First-principles data

According to ωB97M-V/SMD//B3LYP-D4, the first intermediate in the aqueous cleavage of the Si-O bond of SiF3-OSi(CH3)3 (a cluster model of a silylated oxide or low-k film) by F⁻ (3 further explicit waters, etchant at 1 mol/L, associative path; at this point: adduct) has a WBI of the Si–O bond to the leaving group of 0.70, a central Si atomic charge (IAO) of 2.04 e and an IAO partial charge of the leaving oxygen atom of -1.00 e. At the ωB97M-V/SMD//B3LYP-D4 level, the third transition state in the aqueous cleavage of the Si-O bond of SiF3-OSi(CH3)3 (a cluster model of a silylated oxide or low-k film) by HF2⁻ (3 further explicit waters, etchant at 1 mol/L, associative path; at this point: Si-O breaks) shows a WBI of the Si–O bond to the leaving group of 0.04, a central Si atomic charge (IAO) of 2.08 e and an IAO partial charge of the leaving oxygen atom of -0.87 e. At the ωB97M-V/SMD//B3LYP-D4 level, the third transition state in the aqueous cleavage of the Si-O bond of Si(OH)F2-OSiH3 (a cluster model of SiO2) by water (helped by NH4⁺) (3 further explicit waters, etchant at 1 mol/L, associative path; at this point: H transfer) shows a WBI of the Si–O bond to the leaving group of 0.42, a central Si atomic charge (IAO) of 1.97 e and an IAO partial charge of the leaving oxygen atom of -0.90 e. At the ωB97M-V/SMD//B3LYP-D4 level, the third intermediate in the aqueous cleavage of the Si-O bond of Si(OH)F2-OSiH3 (a cluster model of SiO2) by HO2⁻ (keeping its O-O bond) (3 further explicit waters, etchant at 1 mol/L, associative path; at this point: adduct) shows a WBI of the Si–O bond to the leaving group of 0.32, a central Si atomic charge (IAO) of 1.89 e and an IAO partial charge of the leaving oxygen atom of -0.84 e. At the ωB97M-V/SMD//B3LYP-D4 level, the first transition state in the aqueous cleavage of the Si-O bond of Si(OH)3-OSiH3 (a cluster model of SiO2) by acid hydrolysis with H3O⁺ (3 further explicit waters, etchant at 1 mol/L, associative path; at this point: Si-O forms and H transfer) shows a WBI of the Si–O bond to the leaving group of 0.47, a central Si atomic charge (IAO) of 1.89 e, an IAO partial charge of the leaving oxygen atom of -0.88 e and a Wiberg bond index of the forming Si–O bond of 0.34. At the ωB97M-V/SMD//B3LYP-D4 level, the second transition state in the aqueous cleavage of the Si-O bond of Si-OH at a corner of the cube Si8O12, whose other corners bear H (a cluster model of SiO2) by HF with H3O⁺ (3 further explicit waters, etchant at 1 mol/L, its parts already together, associative path; at this point: H transfer) shows a WBI of the Si–O bond to the leaving group of 0.53, a central Si atomic charge (IAO) of 1.90 e and an IAO partial charge of the leaving oxygen atom of -0.77 e. According to ωB97M-V/SMD//B3LYP-D4, the second intermediate in the aqueous cleavage of the Si-O bond of Si(OH)3-OSi(OH)F2 (a cluster model of SiO2) by water (helped by H3PO4) (3 further explicit waters, etchant at 1 mol/L, associative path; at this point: adduct) has a WBI of the Si–O bond to the leaving group of 0.51, a central Si atomic charge (IAO) of 1.88 e and an IAO partial charge of the leaving oxygen atom of -1.03 e. At the ωB97M-V/SMD//B3LYP-D4 level, the second intermediate in the aqueous cleavage of the Si-O bond of SiF3-OGe(OH)3 (a cluster model of SiGe's oxide) by water (helped by H3PO4) (3 further explicit waters, etchant at 1 mol/L, associative path; at this point: adduct) shows a WBI of the Si–O bond to the leaving group of 0.58, a central Si atomic charge (IAO) of 1.95 e and an IAO partial charge of the leaving oxygen atom of -0.98 e.